Computed values

Within r2SCAN meta-GGA, tetragonal AlNi₃Ca₂Si₄ [No. 115] is found to have a resistivity times mean free path along worst axis of 21.0 ×10⁻¹⁶ Ω m².
monoclinic GaPt₂Ca₈ [No. 12] was studied in r2SCAN meta-GGA, where its resistivity times mean free path along worst axis equals 33.6 ×10⁻¹⁶ Ω m².
Pt5SiAs [P4/mmm] was studied in r2SCAN meta-GGA, where its resistivity times mean free path along worst axis equals 17.2 ×10⁻¹⁶ Ω m².
ScCu4 [I4/m] was studied in r2SCAN meta-GGA, where its resistivity times mean free path along worst axis equals 15.4 ×10⁻¹⁶ Ω m².
Y4TeS2 [R-3m] was studied in r2SCAN+rVV10, where its resistivity times mean free path along worst axis equals 150 ×10⁻¹⁶ Ω m² and its spin polarisation of current equals 26 %.
monoclinic Ir₂Rh₃Cr₄ [No. 12] was studied in r2SCAN meta-GGA, where its resistivity times mean free path along worst axis equals 19.4 ×10⁻¹⁶ Ω m².
TiAu2 [I4/mmm] was studied in r2SCAN meta-GGA, where its resistivity times mean free path along worst axis equals 94.5 ×10⁻¹⁶ Ω m².
Within r2SCAN meta-GGA, orthorhombic Ga₄Fe₃Zr₂ [No. 69] is found to have a resistivity times mean free path along worst axis of 29.9 ×10⁻¹⁶ Ω m² and a spin polarisation of current of 45 %.
Within r2SCAN meta-GGA, Mg5Pd2Zn5 [Immm] is found to have a resistivity times mean free path along worst axis of 16.4 ×10⁻¹⁶ Ω m².
monoclinic Y₅PS₅ [No. 12] was studied in r2SCAN meta-GGA, where its resistivity times mean free path along worst axis equals 31.0 ×10⁻¹⁶ Ω m².
Within r2SCAN meta-GGA, rhombohedral Pt₆Sr₂BP [No. 166] is found to have a resistivity times mean free path along worst axis of 24.3 ×10⁻¹⁶ Ω m².
Within r2SCAN meta-GGA, Sc3Co8Al [R3m] is found to have a resistivity times mean free path along worst axis of 14.4 ×10⁻¹⁶ Ω m² and a spin polarisation of current of 41 %.